Calculated properties

With PW91, we obtain for NaLiGa2Te4 (P-42c) (remark: doubtful: it includes the strain energy of another functional's geometry) a ΔE relative to the I-4 configuration of 16.95 meV/atom.